Calculated properties

- interstitial H in amorphous In-Ga-Zn oxide (In:Ga:Zn = 3:1:1), 168-atom sample no. 4, Fermi level at the conduction band minimum, against ½H2: HSE06 (relaxed in HSE06) (remark: a learned potential made the glass; not checked against measurements) E_f at the most stable site (q = +1) -1.08 eV, ΔEf(q = -1) at the lowest-energy site, with q = -1 limited to the hydride 0.92 eV
- gas-phase reaction Hf(CH3)2Cp2 + SiH3NHSiH3 → Hf(N(SiH3)2)(CH3)Cp2 + CH4, second reactant: a molecular model of an imide bridge; surface modeled: silicon nitride: transition-state theory with Eckart tunneling on r2SCAN-D4//ωB97X-D3(BJ) (remark: not checked against measurements) log10 of the high-pressure-limit rate constant (cm³ molecule⁻¹ s⁻¹) at 100 °C -24.8, log10 of the high-pressure-limit rate constant (cm³ molecule⁻¹ s⁻¹) at 200 °C -23.3, log10 of the high-pressure-limit rate constant (cm³ molecule⁻¹ s⁻¹) at 300 °C -22.3, log10 of the high-pressure-limit rate constant (cm³ molecule⁻¹ s⁻¹) at 400 °C -21.5
- NiHg₄ (space group No. 229), r2SCAN structure: r2SCAN+SOC + Boltzmann transport with a constant mean free path (remark: the same calculation in r2SCAN missed its lab check) initial slope dρ_H/dB of the ordinary Hall resistivity at 295 K (negative if electron-like) 6.79 ×10⁻¹⁰ m³/C
- diffusion of the interstitial O along the Σ3 (111)[1-10] symmetric tilt grain boundary in CsCl-type RhAl: DFT-PBEsol (remark: not checked against measurements) defect formation energy at the boundary minus that of the same defect in bulk RhAl -1.19 eV
- gaseous SeOBr, name: bromooxoselenium: ωB97M-V//ωB97X-D3(BJ) (remark: a ground state's spin is unsure) weight of Br-centered 4p orbitals in the relaxed anion's excess-electron orbital 90 %, weight of Se-centered 4p orbitals in the relaxed anion's excess-electron orbital 8 %, root-mean-square orbital radius r_rms of the excess electron (relaxed anion) 1.7 Å
- reaction Ru(EtCp)(dmpd)* → Ru(cyclo[C(CHCH3)CHCHCHCH])(dmpd)* + H* on Ru(0001) precovered with 3.8 NH per nm², 1.59 nm² cell, dmpd: 2,4-dimethylpentadienyl: rev-vdW-DF2 (remark: this method missed its lab check on clean surfaces' barriers) transition-state energy relative to the adsorbed reactant 0.59 eV, ETS(covered) − ETS(clean), both relative to the gas phase 0.87 eV
- GaAs, antimony dopant on a gallium site, neutral, 1e20 defects/cm³: r2SCAN + T-matrix and Boltzmann transport (remark: this method missed its lab check; rough, as its electronic state depends on the k-points) suppression of the phonon thermal conductivity at 300 K 63 %, increase in inverse thermal conductivity at 300 K 40 m K/kW
- beta-Si₃N₄, defect pair of the silicon vacancy and an interstitial oxygen atom, charge -3, spin 1/2, about Cs symmetry, nucleus: Si with 4 N at 1.72 to 1.74 Å, 4.1 Å from the atom with the most spin, mean of 2 alike: hybrid DFT (HSE06) (remark: the isotropic part lacks core polarization) isotropic hyperfine interaction with the ²⁹Si nucleus -1.06 MHz, ²⁹Si anisotropic HFCC A_aniso (A∥ = A_iso + 2A_aniso) -0.39 MHz
- gaseous SOF3, name: trifluorooxosulfur: binary-encounter-Bethe (BEB) theory on Hartree-Fock orbitals with an ωB97M-V threshold (remark: not checked against measurements) maximum total ionisation cross section by electron impact 6.26 Å², electron energy E_max at peak ionization cross section 118 eV
- hydrogenated amorphous silicon nitride (SiN:H) with 20% H (modelled as Si44N62H26), one CO2 molecule, at one cell's lowest site, centred 2.26 Å from the nearest atom of the undisturbed glass, closest contact O to H 2.23 Å, at rest: r2SCAN+rVV10 (remark: the glass is a bond-switching model; for the intact gas, which may also react with the glass) net Bader charge on the molecule -0.03 e, max. bond length (molecule) 1.171 Å, displacement of the most displaced atom of the amorphous host 1.32 Å, glass strain energy 0.05 eV
- bond-cleaving attack of HF, accompanied by HCl, on the Si–N bond of the Si3N4 cluster model SiF₃-NHSiH₃ in water, 3 further explicit waters, etchant at 1 mol/L, its parts already together, associative path: LC-ωPBE-D3(BJ)/SMD//B3LYP-D4 (remark: this method missed its lab check; in ωB97M-V/SMD it lies below a neighboring minimum, so is no barrier from that side) relative free energy of the second transition structure (H transfer) at 25 °C, with the sum of the isolated reactants set to zero 15.3 kJ/mol
- clean NiSi(010) (Pnma setting, b the shortest axis), surface Ni atom (bonded to 4 Si, and to Cl of the adsorbate; 0.2 Å above the adsorbate-free surface's top heavy atom; one of 2 alike) beside intact adsorbed SiCl4, coverage 0.89 per nm²: RPBE ΔSCF on r2SCAN+rVV10 geometries (remark: its lab check passed, but had no case like this; the thin slab distorts; the surface is metastable, as it has a lower form; at best metastable, as a reacted form is lower) binding energy offset of the nickel 2p3/2 photoemission peak from the substrate's own peak -0.85 eV
- Pca2₁ ZrO₂, (001) film at -3% biaxial strain: r2SCAN+rVV10 average Born effective charge of Zr 5.39 e, average Born effective charge of O -2.69 e
- polar orthorhombic (Pca21) ZrO2 with Al on 6.25% of the cation sites, Ge on 3.12% of the cation sites and compensating vacancies on 1.56% of the O sites, stress-free, one quasi-random Zr29Al2GeO63 cell, single domain, axis 1 the long one and 3 along the polarization as counted from fluorite: hybrid DFT (HSE06) (remark: not checked against measurements; the polar phase is strongly distorted) elastic constant C11 267 GPa, elastic constant C22 392 GPa, elastic constant C33 398 GPa, elastic constant C23 137 GPa, elastic constant C13 80 GPa, elastic constant C12 112 GPa
- gaseous SiF2(NH3)⁺, doublet, cation of: amminedifluorosilicon: ωB97X-D3(BJ) Si–F distance (center to ligand) 1.567 Å, R_Si–N 1.895 Å, F-Si-F bond angle 113 deg, F–Si–N valence angle 100 deg
- chlorine-terminated Si(001)-2×1 surface with SB steps in the rebonded configuration, reaction GeH4(g) + Cl* → H* + GeH3Cl(g) (exchange with a surface group; the two bonds swap partners) at a surface Si atom that is rebonded to a step, 4.73 nm² cell: transition-state theory on ωB97M-V//r2SCAN+rVV10 with a CCSD(T) cluster correction (remark: not checked against measurements) common logarithm of the rate constant in s⁻¹ for the adsorbed reactant to cross the barrier at 800 °C 3.4